When Sr2Au2BiAs (space group P-6m2) is calculated with r²SCAN+rVV10, the closest Au–As contact distance is 2.70 angstrom, the closest Au–Bi contact distance is 2.70 angstrom and the closest Sr–Au contact distance is 3.37 angstrom.
When Bi2Cs2In (space group C2/m) is calculated with r²SCAN+rVV10, the closest In–Bi contact distance is 3.00 angstrom and the closest Cs–Bi contact distance is 3.66 angstrom.
We ran r2SCAN meta-GGA on InSc5 (space group Cmmm) and found that its nearest-neighbour Sc–Sc distance is 3.18 angstrom and its closest Sc–In contact distance is 3.20 angstrom.
When BaGa6Ni (space group P4/mmm) is calculated with r2SCAN meta-GGA, the closest Ni–Ga contact distance is 2.52 angstrom, the nearest-neighbour Ga–Ga distance is 2.56 angstrom and the closest Ba–Ga contact distance is 3.34 angstrom.
We ran r²SCAN+U on Cl2F2KV (space group Cmmm) and found that its closest V–F contact distance is 1.94 angstrom, its closest V–Cl contact distance is 2.39 angstrom and its closest K–Cl contact distance is 3.21 angstrom.
We ran r2SCAN meta-GGA on Ga4Sc4Y3 (space group Immm) and found that its nearest-neighbour Ga–Ga distance is 2.71 angstrom, its closest Sc–Ga contact distance is 2.77 angstrom and its closest Y–Ga contact distance is 3.15 angstrom.
We ran r²SCAN+rVV10 on ordered Sr3Sb1.5P0.5 (space group P21/c) and found that its closest Sr–P contact distance is 2.97 angstrom and its closest Sr–Sb contact distance is 3.19 angstrom.
We ran r²SCAN+U on Rb2NiRhF6 (space group I4/mmm) and found that its closest Ni–F contact distance is 2.00 angstrom, its closest Rh–F contact distance is 2.02 angstrom and its closest Rb–F contact distance is 2.93 angstrom.
When La4PPdTe2 (space group P2/m) is calculated with r²SCAN+rVV10, the closest La–P contact distance is 2.99 angstrom, the closest La–Pd contact distance is 3.02 angstrom and the closest La–Te contact distance is 3.23 angstrom.
When AuGdSeSrTe2 (space group Cmcm) is calculated with r²SCAN+rVV10, the closest Au–Se contact distance is 2.68 angstrom, the closest Au–Te contact distance is 2.74 angstrom, the closest Gd–Se contact distance is 2.95 angstrom and the closest Sr–Se contact distance is 3.15 angstrom.
When LiSr4Rh3H12 (space group Im-3m) is calculated with r2SCAN meta-GGA, the closest Rh–H contact distance is 1.75 angstrom, the closest Li–H contact distance is 2.04 angstrom and the closest Sr–H contact distance is 2.68 angstrom.
We ran r²SCAN+U on RhNpO4 (space group I41md) and found that its closest Rh–O contact distance is 2.01 angstrom and its closest Np–O contact distance is 2.10 angstrom.
When ordered Cs1.5Rb0.5TeO3 (space group P-3m1) is calculated with r²SCAN+rVV10, the closest Te–O contact distance is 1.86 angstrom, the closest Rb–O contact distance is 2.79 angstrom and the closest Cs–O contact distance is 3.07 angstrom.
We ran r2SCAN meta-GGA on TaNb12Sb3 (space group Pmmm) and found that its nearest-neighbour Nb–Nb distance is 2.55 angstrom, its closest Ta–Nb contact distance is 2.92 angstrom and its closest Nb–Sb contact distance is 2.95 angstrom.
When Al5Cs3Ga4 (space group I-4m2) is calculated with r2SCAN meta-GGA, the nearest-neighbour Ga–Ga distance is 2.46 angstrom, the closest Ga–Al contact distance is 2.63 angstrom, the closest Cs–Al contact distance is 3.70 angstrom and the nearest-neighbour Cs–Cs distance is 3.77 angstrom.
When BaAu10In2 (space group Fmmm) is calculated with r2SCAN meta-GGA, the nearest-neighbour Au–Au distance is 2.77 angstrom, the closest Au–In contact distance is 2.88 angstrom and the closest Ba–Au contact distance is 3.35 angstrom.
When CuF6Na2Pb (space group P21/c) is calculated with r²SCAN+U, the closest Cu–F contact distance is 1.91 angstrom, the closest Na–F contact distance is 2.28 angstrom and the closest Pb–F contact distance is 2.43 angstrom.
We ran r²SCAN+rVV10 on ordered CsSn0.5Ge0.5I3 (space group Fm-3m) and found that its closest Ge–I contact distance is 2.94 angstrom, its closest Sn–I contact distance is 3.07 angstrom and its closest Cs–I contact distance is 4.25 angstrom.
When ordered Ba0.2Ca0.8Pd (space group P4/mmm) is calculated with r2SCAN meta-GGA, the closest Ca–Pd contact distance is 2.97 angstrom and the closest Ba–Pd contact distance is 3.36 angstrom.
We ran r²SCAN+rVV10 on Br12Cd3Rb4Sn (space group Im-3m) and found that its closest Cd–Br contact distance is 2.69 angstrom, its closest Sn–Br contact distance is 2.84 angstrom and its closest Rb–Br contact distance is 3.91 angstrom.
We ran r2SCAN meta-GGA on K3Ca2BiO6 (space group C2/m) and found that its closest Bi–O contact distance is 2.16 angstrom, its closest Ca–O contact distance is 2.39 angstrom and its closest K–O contact distance is 2.69 angstrom.
When AgCrPd2 (space group P4/mmm) is calculated with r2SCAN meta-GGA, the closest Cr–Pd contact distance is 2.77 angstrom and the closest Pd–Ag contact distance is 2.77 angstrom.
We ran r²SCAN+rVV10 on Br6NaRb2Sc (space group Fm-3m) and found that its closest Sc–Br contact distance is 2.63 angstrom, its closest Na–Br contact distance is 2.81 angstrom and its closest Rb–Br contact distance is 3.85 angstrom.
When La2AsBr2 (space group P-3m1) is calculated with r²SCAN+rVV10, the closest La–As contact distance is 3.01 angstrom and the closest La–Br contact distance is 3.09 angstrom.
When AuNbPd6 (space group P4/mmm) is calculated with r2SCAN meta-GGA, the closest Nb–Pd contact distance is 2.74 angstrom, the nearest-neighbour Pd–Pd distance is 2.74 angstrom and the closest Pd–Au contact distance is 2.79 angstrom.
When F3FrHg (space group Pm-3m) is calculated with r2SCAN meta-GGA, the closest Hg–F contact distance is 2.31 angstrom and the closest Fr–F contact distance is 3.26 angstrom.
When Rh4Pt8In (space group C2/m) is calculated with r2SCAN meta-GGA, the closest Rh–Pt contact distance is 2.71 angstrom, the nearest-neighbour Pt–Pt distance is 2.75 angstrom and the closest Pt–In contact distance is 2.78 angstrom.
When AgEuIn (space group Imm2) is calculated with r2SCAN meta-GGA, the closest Ag–In contact distance is 2.83 angstrom, the closest Eu–Ag contact distance is 3.31 angstrom and the closest Eu–In contact distance is 3.36 angstrom.
When F12NaTl4 (space group I4/mmm) is calculated with r2SCAN meta-GGA, the closest Tl–F contact distance is 2.18 angstrom and the closest Na–F contact distance is 2.50 angstrom.
When Ba3GaIn (space group C2/m) is calculated with r2SCAN meta-GGA, the nearest-neighbour Ga–Ga distance is 2.79 angstrom, the closest Ba–Ga contact distance is 3.26 angstrom and the closest Ba–In contact distance is 3.56 angstrom.
We ran r2SCAN meta-GGA on Cu2In3 (space group P-3m1) and found that its closest Cu–In contact distance is 2.71 angstrom.
We ran r2SCAN meta-GGA on potassium lanthanum hexacyanoferrate(II) (KLaFe(CN)6) (space group P-31c) and found that its closest C–N contact distance is 1.17 angstrom, its closest Fe–C contact distance is 1.87 angstrom, its closest La–N contact distance is 2.52 angstrom and its closest K–N contact distance is 2.88 angstrom.